monoclinic AlGaAsP (No. 6), uniaxial [010] strain of -4.5%
functional: GGA-PBEsol
a-axis length: 5.673 Å
b-axis length: 3.756 Å
lattice constant c: 7.876 Å
mass per unit volume: 4.009 g/cm³
average distance from each atom to its closest neighbor: 2.369 Å
smallest first-neighbour distance of arsenic: 2.405 Å

In6NP3Sb2 (P3m1), -2.4% uniaxial strain along [1-100]
functional: r²SCAN
volume: 26.6 Å^3/atom

monoclinic Al$_2$Ga$_5$InN$_8$ (No. 8)
functional: GGA-PBE
conduction-band effective mass: 0.18 m₀

tetragonal Al$_2$GaInN$_4$ (No. 111)
functional: DFT-LDA
harmonic mean of the directional hole effective masses: 0.516 m₀